Simulation summary

Q: What does r²SCAN give for C14 Laves phase ScTc2 (face: (1 1 0), rich: Tc)?
A: The (110) surface energy γ for the lowest-energy termination at the technetium-rich limit is 2.05 J m⁻².